| formula | symmetry | system | method | remark | result |
|---|---|---|---|---|---|
| HfSi2 | Cmcm | randomly placed Hf atoms on Si sites, 5.9 per 100 lattice sites, or 9% of the Si sites, atoms at rest, averaged over directions | PBEsol + Kubo-Greenwood | not checked against measurements; many defects may have changed form on relaxing; a cell changed shape, which a film might not allow | residual resistivity ρ0 170 μΩ-cm; residual electrical resistivity normalized by defect concentration 29 μΩ cm per % of sites |
| Ir | Fm-3m | randomly placed Al atoms on Ir sites, 2.9 per 100 lattice sites, atoms at rest, averaged over directions | LDA + Kubo-Greenwood on PBEsol geometries | not checked against measurements; spin-orbit coupling, which is left out, would probably raise it | residual resistivity ρ0 11.1 μΩ-cm; residual electrical resistivity normalized by defect concentration 3.8 μΩ cm per % of sites |
| CuAl2 (copper dialuminide) | I4/mcm, #140 | N atoms randomly occupying interstitial sites, mean over directions with stationary atoms, 2.9 defects for every 100 sites of the host lattice | LDA + Kubo-Greenwood on PBEsol geometries | not checked against measurements | residual resistivity ρ0 25.7 μΩ-cm; residual electrical resistivity normalized by defect concentration 9.0 μΩ cm per % of sites |
| W2N (ditungsten nitride) | I41/amd, #141 | random substitution of nitrogen by hydrogen, mean over directions with stationary atoms, defect-to-lattice-site ratio 3.1:100, or 9% of the nitrogen positions | LDA + Kubo-Greenwood on PBEsol geometries | not checked against measurements | residual resistivity ρ0 34.3 μΩ-cm; residual electrical resistivity normalized by defect concentration 11 μΩ cm per % of sites |
| Ru | P63/mmc | randomly placed interstitial H atoms, 6.2 per 100 lattice sites, atoms at rest, averaged over directions | PBEsol + Kubo-Greenwood | not checked against measurements | residual resistivity ρ0 1.9 μΩ-cm; residual electrical resistivity normalized by defect concentration 0.30 μΩ cm per % of sites |
| amorphous solid Ir20Si80 | - | melt-quench model, fixed atomic positions | r2SCAN + Kubo-Greenwood on PBEsol geometries | this method missed its lab check on glasses; the true value may be far higher, owing to localization; such Si-rich glasses come out far too low; not fully relaxed; a learned potential made the glass | residual resistivity 365 μΩ-cm |
| PdAl | P213 | antisite disorder, long-range order parameter 0.00, where 1 is ordered and 0 random, atoms at rest, averaged over directions | LDA + Kubo-Greenwood on PBEsol geometries | not checked against measurements; the lattice partly rebuilt itself on relaxing; a cell changed shape, which a film might not allow | residual resistivity ρ0 114 μΩ-cm |
| Ti (titanium) | P63/mmc, #194 | N atoms randomly occupying interstitial sites, mean over directions with stationary atoms, 6.2 defects for every 100 sites of the host lattice | LDA + Kubo-Greenwood on PBEsol geometries | not checked against measurements; the extrapolation to zero broadening is over 20% unsure | residual resistivity ρ0 65.9 μΩ-cm; residual electrical resistivity normalized by defect concentration 11 μΩ cm per % of sites |
| ZrSi (zirconium monosilicide) | Cmcm, #63 | anti-site disordering, S_LRO = 0.75, versus 1 for the ordered crystal and 0 for random site occupancy, static ions, orientational average | LDA + Kubo-Greenwood on PBEsol geometries | not checked against measurements; the lattice partly rebuilt itself on relaxing; a cell changed shape, which a film might not allow | residual resistivity ρ0 178 μΩ-cm |
| TiSi2 | Cmcm | randomly placed Si vacancies, 3.0 per 100 lattice sites, or 5% of the Si sites, atoms at rest, averaged over directions | r2SCAN + Kubo-Greenwood on PBEsol geometries | not checked against measurements | residual resistivity ρ0 128 μΩ-cm; residual electrical resistivity normalized by defect concentration 42 μΩ cm per % of sites |
| Ru2Al3 | I4/mmm, #139 | O atoms randomly occupying interstitial sites, mean over directions with stationary atoms, 12.0 defects for every 100 sites of the host lattice | LDA + Kubo-Greenwood on PBEsol geometries | not checked against measurements; a cell changed shape, which a film might not allow | residual resistivity ρ0 67.1 μΩ-cm; residual electrical resistivity normalized by defect concentration 5.6 μΩ cm per % of sites |
| TaN | Fm-3m | randomly placed H atoms on N sites, 5.8 per 100 lattice sites, or 12% of the N sites, atoms at rest, averaged over directions | LDA + Kubo-Greenwood on PBEsol geometries | not checked against measurements; may be somewhat high, as the method gives the perfect crystal a resistivity too; the perfect host distorts too; part may come from the host's own distortion | residual resistivity ρ0 82.6 μΩ-cm; residual electrical resistivity normalized by defect concentration 14 μΩ cm per % of sites |
| AuAl2 (purple plague) | Fm-3m, #225 | anti-site disordering, S_LRO = 0.74, versus 1 for the ordered crystal and 0 for random site occupancy, static ions, orientational average | LDA + Kubo-Greenwood on PBEsol geometries | not checked against measurements; spin-orbit coupling, which is left out, would probably raise it | residual resistivity ρ0 26.9 μΩ-cm |
| NiSi2 (nickel disilicide) | Fm-3m, #225 | random substitution of silicon by nickel, mean over directions with stationary atoms, defect-to-lattice-site ratio 5.8:100, or 9% of the silicon positions | r2SCAN + Kubo-Greenwood on PBEsol geometries | not checked against measurements; over 15% unsure, as the sampled cells differ | residual resistivity ρ0 55.3 μΩ-cm; residual electrical resistivity normalized by defect concentration 9.5 μΩ cm per % of sites |
| Al2Lu | Fd-3m | antisite disorder, long-range order parameter 0.01, where 1 is ordered and 0 random, atoms at rest, averaged over directions | PBEsol + Kubo-Greenwood | not checked against measurements; the lattice partly rebuilt itself on relaxing; a cell changed shape, which a film might not allow | residual resistivity ρ0 122 μΩ-cm |
| Al3Ti (titanium trialuminide) | I4/mmm, #139 | random substitution of aluminum by titanium, DO22 structure, 12.0 defects/100 lattice sites = 16% of Al positions, stationary atoms, avg. over all directions | PBEsol + Kubo-Greenwood | not checked against measurements | residual resistivity ρ0 175 μΩ-cm; residual electrical resistivity normalized by defect concentration 15 μΩ cm per % of sites |
| TaC (tantalum carbide) | Fm-3m, #225 | random substitution of tantalum by tungsten, mean over directions with stationary atoms, defect-to-lattice-site ratio 12.0:100, or 24% of the tantalum positions | r2SCAN + Kubo-Greenwood on PBEsol geometries | not checked against measurements; over 15% unsure, as the sampled cells differ | residual resistivity ρ0 39.1 μΩ-cm; residual electrical resistivity normalized by defect concentration 3.3 μΩ cm per % of sites |
| RhAl (rhodium aluminide) | Pm-3m, #221 | N atoms randomly occupying interstitial sites, mean over directions with stationary atoms, 11.8 defects for every 100 sites of the host lattice | PBEsol + Kubo-Greenwood | not checked against measurements; a cell changed shape, which a film might not allow; not fully relaxed | residual resistivity ρ0 196 μΩ-cm; residual electrical resistivity normalized by defect concentration 17 μΩ cm per % of sites |
| RuAl (ruthenium aluminide) | Pm-3m, #221 | C atoms randomly occupying interstitial sites, mean over directions with stationary atoms, 2.8 defects for every 100 sites of the host lattice | PBEsol + Kubo-Greenwood | not checked against measurements | residual resistivity ρ0 10.0 μΩ-cm; residual electrical resistivity normalized by defect concentration 3.5 μΩ cm per % of sites |
| Mo (molybdenum) | Im-3m, #229 | C atoms randomly occupying interstitial sites, mean over directions with stationary atoms, 6.0 defects for every 100 sites of the host lattice | LDA + Kubo-Greenwood on PBEsol geometries | not checked against measurements | residual resistivity ρ0 32.6 μΩ-cm; residual electrical resistivity normalized by defect concentration 5.4 μΩ cm per % of sites |
| Al3Li | Pm-3m, #221 | anti-site disordering, S_LRO = 0.74, versus 1 for the ordered crystal and 0 for random site occupancy, static ions, orientational average | PBEsol + Kubo-Greenwood | not checked against measurements | residual resistivity ρ0 18.2 μΩ-cm |
| amorphous solid Cu80P20 | - | melt-quench model, fixed atomic positions | r2SCAN + Kubo-Greenwood on PBEsol geometries | this method missed its lab check on glasses; a learned potential made the glass | residual resistivity 157 μΩ-cm |
| Ta2N (ditantalum nitride) | P-3m1, #164 | random substitution of nitrogen by sulfur, mean over directions with stationary atoms, defect-to-lattice-site ratio 12.1:100, or 36% of the nitrogen positions | PBEsol + Kubo-Greenwood | not checked against measurements | residual resistivity ρ0 68.2 μΩ-cm; residual electrical resistivity normalized by defect concentration 5.6 μΩ cm per % of sites |
| WC | P-6m2 | randomly placed Si atoms on W sites, 11.8 per 100 lattice sites, or 24% of the W sites, atoms at rest, averaged over directions | LDA + Kubo-Greenwood on PBEsol geometries | not checked against measurements; the true value may be far higher, owing to localization; some light atoms bonded to each other | residual resistivity ρ0 398 μΩ-cm; residual electrical resistivity normalized by defect concentration 34 μΩ cm per % of sites |
| Pd2Si | P-62m | randomly placed interstitial O atoms, 3.2 per 100 lattice sites, atoms at rest, averaged over directions | LDA + Kubo-Greenwood on PBEsol geometries | not checked against measurements; part may come from the host's own distortion; many defects may have changed form on relaxing; a cell changed shape, which a film might not allow | residual resistivity ρ0 117 μΩ-cm; residual electrical resistivity normalized by defect concentration 37 μΩ cm per % of sites |
| MoSi2 (molybdenum disilicide) | I4/mmm, #139 | random substitution of silicon by molybdenum, mean over directions with stationary atoms, defect-to-lattice-site ratio 3.2:100, or 5% of the silicon positions | LDA + Kubo-Greenwood on PBEsol geometries | not checked against measurements; the true value may be far higher, owing to localization; the host has few or slow carriers, so it may be off severalfold; run without spin, though such a defect may be magnetic | residual resistivity ρ0 379 μΩ-cm; residual electrical resistivity normalized by defect concentration 120 μΩ cm per % of sites |
| CuAl | C2/m, #12 | randomly located aluminum vacancy defects (V_Al), mean over directions with stationary atoms, defect-to-lattice-site ratio 6.0:100, or 12% of the aluminum positions | PBEsol + Kubo-Greenwood | not checked against measurements | residual resistivity ρ0 39.8 μΩ-cm; residual electrical resistivity normalized by defect concentration 6.6 μΩ cm per % of sites |